We ran DFT-PBEsol on ZnGa2GeO6 (R3) and found that its elastic Debye temperature is 556.1 K.